DFT results

With r²SCAN + SOC + Boltzmann transport, we obtain for Ti2SnC MAX phase (remark: the same calculation in r2SCAN missed its lab check) a ρ_a(295 K), phonon-limited of 11.1 μΩ·cm, an electrical resistivity due to phonon scattering at 295 K, current along c of 28.8 μΩ·cm and an orientationally averaged phonon-limited resistivity at 295 K of 14.0 μΩ·cm.